Calculated properties

1. reaction Ru(cod)(CO)3* → Ru(cod)(CO)2* + CO* on Ru(0001) precovered with 7.5 NH per nm², 1.59 nm² cell, cod: 1,5-cyclooctadiene: optB88-vdW//rev-vdW-DF2 (remark: the same calculation in rev-vdW-DF2 missed its lab check on clean surfaces' barriers; the layer has a lower arrangement that the search missed; the clean surface's value is doubtful) energy of the transition state less that on the clean surface, both relative to the gas 1.05 eV
2. first intermediate in the aqueous cleavage of the Sc-O bond of Sc(OH)2(H2O)-OSi(OH)3 (a cluster model of a silicate of Sc) by HF2⁻, 3 further explicit waters, etchant at 1 mol/L, a path on which the metal first binds the new group; at this point: with the bond whole and a new group other than water on the metal: B3LYP-D4/C-PCM Sc-O distance (bond to the leaving group) 2.077 Å, Sc-F distance (new bond) 1.962 Å, angle between the new bond and the bond to the leaving group 170 degrees
3. coherent epitaxial Si0.5Ge0.5 film on Si(001), Si atom (bonded to 1 H at 1.56 Å and 3 Si at 2.33 to 2.34 Å; bonded to the added H; 0.9 Å into the Si from the interface) at interstitial H (charge +1; at the interface) in a stack: HSE06 (remark: one small model of the interface) intrinsic-atomic-orbital (IAO) charge of Si (ground state) 0.21 e
4. RhCl(CO)2(ads) → Rh(CO)2(ads) + Cl(ads) on Rh(211) at a NH precoverage of 7.5 nm⁻², 1.07 nm² cell: harmonic transition-state theory on RPBE//rev-vdW-DF2 (remark: the layer rearranges into a higher form than its reference, and a lower one may exist; an adsorbed state may be short-lived; may be too fast, as any rise to the separated fragments isn't counted) log10 of the forward rate constant in s⁻¹ (200 °C) 12.5, log10 of the forward rate constant in s⁻¹ (300 °C) 12.5, log10 of the forward rate constant in s⁻¹ (400 °C) 12.5